DFT results

AgTaO3 (R-3c); r²SCAN; density: 9.23 g/cm³; energy above competing phases: -1 meV/atom; cohesive energy: 6.10 eV/atom [measured: AgTaO3 (perovskite type): density = 9.244 g/cm³ (X-ray cell volume)]
Y2H3Se (P-3m1); a learned potential, on a structure that the potential relaxed and DFT didn't; volume by a learned potential, on a structure that it relaxed and DFT didn't: 13.30 Å³ per atom; formation energy by a learned potential, on a structure that it relaxed and DFT didn't: -1.076 eV per atom; energy above rivals by a learned potential, on a structure that it relaxed and DFT didn't: 152 meV per atom